First-principles data

PBEsol ΔSCF on r²SCAN+rVV10 geometries predicts that an F atom (in C2F3O2; bonded to C; one of 3 alike) of reacted CF3COOH (split into C2F3O2 (on Al) and H (on O)) on Al₂O₃ (amorphous, 7.2 surface OH per nm²) (at a coverage of 0.90/nm²) (remark: not checked against measurements; one small patch, and a learned potential made the glass; the surface is metastable, as it has a lower form; other products may be lower) has an EB(F 1s) − EB(F 1s, F bonded to C in CF₃COOH gas) of -1.11 eV.

PBEsol ΔSCF on r²SCAN+rVV10 geometries predicts that an F atom (in C4F5; bonded to C; F-C 1.30 Å) of reacted hexafluorobutadiene (split into F (on Ir) and C4F5 (on Ir and O)) on 0.25 ML O(fcc)/Ir(111)-(2×2) (at a coverage of 0.98/nm²) (remark: not checked against measurements; other products may be lower) has a F 1s XPS chemical shift from F in the 1.31 Å F–C bond of gas-phase C₄F₆ (work function of the adsorbate-free surface added) of -2.35 eV.